| compound | space group | system | theory | remark | net magnetization [μ_B/atom] |
|---|---|---|---|---|---|
| VOF | Pnma, No. 62 | - | r²SCAN | - | 0.67 |
| Fe4YbGe2(100) surface | P4_2/mnm, No. 136 | 10.6 Å thick film | r²SCAN | 4f moments left out | 1.22 |